Calculated properties

Calculations on Au migration by the vacancy mechanism in NiAl in Pm-3m (on Ni's site, paired with a vacancy of Ni) with r²SCAN (remark: not checked against measurements) yield a solute–vacancy binding energy (positive = attractive) of 0.11 eV.
Calculations on gaseous BMe3(NCMe) (name: (acetonitrile)trimethylboron) with ωB97X-D3(BJ) yield a q_Hirshfeld(B) of 0.07 e, a Hirshfeld charge on each CH3 ligand of -0.14 e and a Hirshfeld charge on the acetonitrile ligand of 0.35 e.
With ωB97M-V//r2SCAN+rVV10, we obtain for Si2H6 adsorbate on a substrate-free MoS2 monolayer (adsorbed without dissociation, 0.72/nm²) (remark: not checked against measurements) an adsorption energy (negative if bound) of -0.38 eV.
Calculations on interstitial Al in amorphous Na2Si2O5 (total cell charge 0, mean over cells of the lowest-energy site) with r²SCAN (remark: not checked against measurements; a learned potential made the glass; charge or spin leaves the guest in some cells) yield a dissolution energy relative to bulk Al of 0.45 eV and a solution energy relative to a free Al atom of -3.14 eV.
With ωB97M-V/SMD//B3LYP-D4, we obtain for the intermediate in the aqueous cleavage of the Si-O bond of Si((CH2)3NH2)(OH)2-OSiH3 (a cluster model of a low-k film or a silane's monolayer) by OH⁻ (3 further explicit waters, etchant at 1 mol/L, associative path; at this point: adduct) a Wiberg bond index of the Si–O bond to the leaving group of 0.52, an IAO charge on the central Si atom of 1.75 e and an IAO partial charge of the leaving oxygen atom of -1.05 e.
With rev-vdW-DF2, we obtain for CH3/CoAl(110), Al/Co-terminated surface (0.91 nm² surface supercell) (remark: not checked against measurements) an average E_ads at 1.1 adsorbates/nm², negative for exothermic adsorption of -2.30 eV, an average E_ads at 3.3 adsorbates/nm², negative for exothermic adsorption of -2.30 eV, an average E_ads at 4.4 adsorbates/nm², negative for exothermic adsorption of -2.30 eV, an average E_ads at 6.6 adsorbates/nm², negative for exothermic adsorption of -2.06 eV, an average E_ads at 7.7 adsorbates/nm², negative for exothermic adsorption of -1.97 eV and an average E_ads at 8.8 adsorbates/nm², negative for exothermic adsorption of -1.88 eV.
With r2SCAN+rVV10 on rescaled r2SCAN geometries, we obtain for H at an interstitial site (H_i) in HfN (hafnium(III) nitride) in Fm-3m (most stable position, H coordination: 4 Hf + 4 N, H source: H2(g)) (remark: not checked against measurements) a solution energy without ZPE correction of 1.39 eV and an impurity solution energy after r2SCAN zero-point correction of 1.53 eV.
With DD-r2SCAN, we obtain for a N–H defect pair (N_O–H_i) in monoclinic zirconium oxide (most stable geometry for each charge state) (remark: not checked against measurements) a transition level (+2/0) above E_v of 2.03 eV, a dε(+2/0)/dP, referenced to the VBM of -7 meV/GPa and a pressure derivative of the (+2/0) level depth below the conduction-band minimum of 9 meV/GPa.
With LAK on r2SCAN geometries, we obtain for a Zn atom (with a share of the trapped electrons; neighbours O at 1.93 and 2.04 Å; nearest metal Zn at 2.48 Å; 2.03 Å from the defect) at an O vacancy holding one H (charge -1; as H on metal; the missing O was bonded to 1 In and 3 Zn; nearest metals Zn at 1.9 Å, Zn at 2.0 Å, Zn at 2.1 Å, In at 2.1 Å and Zn at 3.0 Å) in a-InZnO (In:Zn = 1:3) (remark: such values missed their lab check; a learned potential made the glass; it may ionize in a larger cell; metals trap two of the electrons, and in HSE06 such forms are almost never as stable as charge +1) a ⁶⁷Zn NQCC (C_Q) of 41.9 MHz and an electric-field-gradient (EFG) asymmetry η of 0.69.
With r2SCAN-D4//ωB97X-D3(BJ), we obtain for the gas-phase reaction HfCpCl3 + HOSiH2OSiH2OH → Hf(OSiH2OSiH2OH)Cl3 + CpH (second reactant: a molecular model of a pair of neighbouring silanols; surface modeled: silica) (remark: not checked against measurements; the new group bends back onto the metal, which a surface may not allow) an enthalpy of reaction at 298 K of -39.9 kJ mol⁻¹.
Calculations on the gas-phase reaction NbI4 → NbI3 + I with PBE0-D3(BJ) yield a reactant Nb-I distance to the leaving group of 2.613 angstrom, a total Wiberg-Mayer bond order to the leaving ligand of 1.15, a relaxed force constant of the breaking bond of 186 N/m, a q_Bader(leaving ligand) in the reactant of -0.40 e and a vertical electronic dissociation energy (unrelaxed fragments) of 326 kJ mol⁻¹.
With a collision-limit estimate on PBE0-D3(BJ), we obtain for the gas-phase reaction AlMe2Cl(py) → AlMe2Cl + pyridine (py: pyridine) (remark: not checked against measurements) an upper limit of log10 k∞ (k∞ in s⁻¹) at 200 °C of 4.7, an upper limit of log10 k∞ (k∞ in s⁻¹) at 300 °C of 7.1 and an upper limit of log10 k∞ (k∞ in s⁻¹) at 400 °C of 8.8.
Calculations on ion-pair production of H⁻ and the loosely bound complex [SnH2]⁺ from SnH3 by electron impact in the gas phase with PBE0-D3(BJ)//ωB97X-D3(BJ) (remark: not checked against measurements) yield a thermochemical reaction threshold ΔE(0 K) of 9.20 eV.
With ωB97X-D3(BJ), we obtain for gaseous FeCpH⁻ (quartet, anion of: (cyclopentadienyl)hydridoiron) a q_Hirshfeld(Fe) of -0.17 e, a Hirshfeld fragment charge of Cp of -0.57 e, a Hirshfeld partial charge on the terminal hydrogen bound to the central iron of -0.25 e, a Hirshfeld N_α − N_β for the Fe atom of 2.91, a total Hirshfeld spin population of the C5H5 fragment of 0.08 and a Hirshfeld spin population on the terminal H atom bonded to the central Fe of 0.02.
With transition-state theory on r2SCAN+rVV10 (no better than guessing on published processes), we obtain for the initial uptake of bis(2,4-dimethylpentadienyl)ruthenium after the inhibitor acetic acid (100 Pa; a full layer wherever it stays) on bare Ru(0001) vs. amorphous Si3N4, NH2 and NH densities 4.3 and 4.3 nm⁻² (precursor supplied at 10 Pa) (remark: this method missed its lab check on sticking probabilities; first steps on ideal surfaces, not a film's selectivity; one patch of a glass that a learned potential made; the slab has a lower form; this approach missed its lab check on selectivity; uptake on Ru(0001) is rough; uptake on Si3N4 is rough) a log10 of the uptake rate ratio of Ru(0001) to Si3N4 at 150 °C of -13.8, a log10 of the uptake rate ratio of Ru(0001) to Si3N4 at 250 °C of -11.3 and a log10 of the uptake rate ratio of Ru(0001) to Si3N4 at 350 °C of -9.5.
With HISS, we obtain for an O vacancy near the interface of amorphous HfO2 on amorphous In3GaZn2O8 (4.0 Å into the amorphous In3GaZn2O8 from interface 1, at a site bonded to 3 In + 1 Zn, Fermi level at the VBM of amorphous In3GaZn2O8, against O2 molecules) (remark: one site in one model; the defect moves or rebonds away from this site; not converged with the cell's size; not checked against measurements) a defect formation energy E_f for q = 0 of 3.19 eV.
Calculations on interstitial Cl in non-crystalline InGaZnO4 (at a site where it relaxes in charge state -1 to a chloride ion with Cl–In bond lengths of 2.57, 2.71 and 2.99 Å, Fermi level at the CBM, relative to ½Cl2) with DD-PBE0 (remark: a learned potential made the glass; not checked against measurements; one site in one model) yield an E^f (q = -1) of -1.50 eV.
With optB88-vdW//rev-vdW-DF2, we obtain for an adlayer of atomic O on Ru(10-15) (1.35 nm² cell) an average formation energy per adsorbed species at 14.8 per square nanometre, relative to O2 in the gas phase of -2.22 eV and an average formation energy per adsorbed species at 17.7 per square nanometre, relative to O2 in the gas phase of -2.06 eV.
Calculations on an isolated pair of neutral Br and Cd atoms (lowest electronic state found, head-on collision, by centre-of-mass energy) with scalar-relativistic r2SCAN (remark: not checked against measurements) yield a classical turning point at 1000 eV of 0.662 angstrom and a classical turning point at 3000 eV of 0.4695 angstrom.
With ωB97X-D3(BJ), we obtain for gaseous SeHF⁺ (doublet, cation of: fluorohydridoselenium) an energy of zero-point vibrations of 0.255 eV.
Calculations on an In atom (bonded to 6 O at 2.13 to 2.28 Å) in amorphous In-Ga oxide (In:Ga = 1:2) (defect-free, quenched sample 1) with r2SCAN with semicore states (remark: such values missed their lab check, which had only other elements; a learned potential made the glass) yield a ¹¹⁵In quadrupole coupling C_Q (eQV_zz/h) of 95 MHz.
With r2SCAN+rVV10, we obtain for a surface O atom (bonded to Si; accepting an H bond from N, accepting an H bond from O; 0.4 Å below the adsorbate-free surface's top heavy atom) beside reacted HNEtMe (turned into C3H10N (with H from the slab, with no bond to the surface)) on SiO2 (amorphous, 4.1 surface OH per nm²) (adsorption density 0.69 nm⁻²) (remark: one small patch, and a learned potential made the glass; the surface is metastable, as it has a lower form; other products may be lower) a d(O–Si) of 1.58 angstrom, a H-bond distance as acceptor, measured to the H on the donor O of 1.67 angstrom and a H-bond distance as acceptor, measured to the H on the donor N of 1.38 angstrom.
With r2SCAN+rVV10, we obtain for a tetragonal KNbO3(001) thin film (space group P4mm) with silver (001) top and bottom electrodes shorted together (16 cation layers, NbO2-terminated bottom and KO-terminated top, fcc Ag strained to match the film, abrupt interfaces, single domain, polarization up after spontaneous reversal from down) (remark: not checked against measurements; carriers spilled into the film in r2SCAN+rVV10, so barriers and fields reflect a pinned band edge, not the interface) a normal component of the zero-field polarisation for the structure at the film's mid-thickness of 45.2 μC cm⁻².
With PBEsol, we obtain for Pca2₁ ZrO2 with 3.12% Zn on cation sites, compensated by vacancies on 1.56% of O sites ((111) film, equibiaxial strain 0%, one SQS realization, cell contents Zr31ZnO63) (remark: not checked against measurements) a lattice parameter a of 5.257 angstrom, a lattice parameter b of 5.051 angstrom and a unit-cell parameter c of 5.080 angstrom.
Calculations on an O atom (bonded to 2 In and 1 Ga; 2.97 Å from the defect) at an O vacancy holding one H (charge -1; as H on metal; the missing O was bonded to 1 In, 1 Ga and 2 Zn; nearest metals Zn at 1.9 Å, Zn at 1.9 Å, In at 2.5 Å, Ga at 2.9 Å and In at 3.4 Å) in amorphous In-Ga-Zn-O (In:Ga:Zn = 1:1:2) with r²SCAN (remark: such values missed their lab check; a learned potential made the glass; it may ionize in a larger cell; metals trap two of the electrons, and in HSE06 such forms are almost never as stable as charge +1; includes a lasting rearrangement of the glass) yield a ¹⁷O quadrupolar coupling constant C_Q of 5.02 MHz and an electric-field-gradient (EFG) asymmetry η of 0.85.
With CCSD(T)//ωB97X-D3(BJ), we obtain for the gas-phase ion-pair formation e⁻ + ZrF2(NMe2) → ZrF(NMe2)⁺ + F⁻ + e⁻ (remark: not checked against measurements) a thermochemical reaction threshold ΔE(0 K) of 9.78 eV.
With PBEsol on HSE06 geometries, we obtain for a N–vacancy defect pair (N_O–V_O) in monoclinic gallia (charge +2, spin 1/2, on the O site with 4 Ga at a mean 2.01 Å and the O site with 3 Ga at a mean 1.87 Å, about C1 symmetry, nucleus: O with 3 Ga at 1.84 to 1.96 Å, 2.96 Å from the atom with the most spin) an isotropic hyperfine interaction with the oxygen-17 nucleus of -2.78 MHz, an axial component of the ¹⁷O hyperfine tensor, (A∥ − A_iso)/2 of -6.18 MHz, a ¹⁷O nuclear quadrupole coupling e²Qq/h of 5.86 MHz and a spin-up minus spin-down electron count in the atom's Voronoi cell of 0.037 electrons.
Calculations on a Si dangling bond (backed by three Si) near the interface of Al2O3 on Si(001) (0.5 Å into the Si from interface 2, the lower (001) face of Si against Al2O3, total charge +1, reaction: Si-H + H on an anion → bare Si + H2) with HSE06 (remark: one path at one site in one model; this method missed its lab check) yield an E_a (forward) of 1.99 eV, an E_a,rev of 0.27 eV and a reaction energy of 1.72 eV.
With HSE06+D3(BJ)//r2SCAN+rVV10, we obtain for a 4-atom Mo cluster on bare Si0.5Ge0.5(100), with buckled dimers (p(2×2)) (before reaction with the surface) (remark: the same calculation in r2SCAN+rVV10 missed its lab check; may include a change of the surface itself; an atom lies within the surface; a much lower form may have been missed; rests on an intact structure that is metastable against reacting with the surface; the program warned about an electronic state; the heaped form may be barely stable, or a saddle; the flat form isn't level) an energy of the heaped or upright form less the flat-lying form of 0.57 eV.
With r2SCAN+rVV10, we obtain for the reaction Ge2H6(g) → GeH3* + GeH3* (dissociative adsorption) at neighbouring atoms of two dimers in one row (bare Si and bare Si) on hydrogen-passivated (2×1) reconstruction of the silicon (001) surface, outside the reaction site (surface cell area 2.36 nm²) (remark: not checked against measurements) an adsorption energy prior to reaction, negative for binding of -0.43 eV and a ΔE_rxn from the separated reactants to the product of -2.72 eV.
Calculations on C14 ReBe2 (single-crystalline, specularity parameter p = 0, average over crystal orientations) with r2SCAN + a Boltzmann size-effect model (remark: not checked against measurements; its bulk resistivity comes from a calculation that missed its lab check) yield a 295 K resistivity of a square nanowire, 5 nm × 5 nm cross-section of 35.0 μΩ cm, a 295 K resistivity of a square nanowire, 10 nm × 10 nm cross-section of 24.9 μΩ cm, a 295 K resistivity of a square nanowire, 20 nm × 20 nm cross-section of 19.9 μΩ cm and a 295 K resistivity of a square nanowire, 50 nm × 50 nm cross-section of 17.1 μΩ cm.
With r²SCAN, we obtain for a near-interface Ge dangling bond with three Ge back-bonds at HfO2/Ge(001) (0.7 Å into the Ge from interface 2, the lower (001) face of Ge against HfO2, total charge +1, reaction: Ge-H + H in a bond of the channel → bare Ge + H2) (remark: one path at one site in one model; an end point may not be fully relaxed; may include a change elsewhere in the stack; more than one step, with one saddle converged; not checked against measurements) a transition-state energy relative to the isolated neutral dangling bond, gas-phase H2 and a hole at the Ge valence-band maximum of 1.24 eV.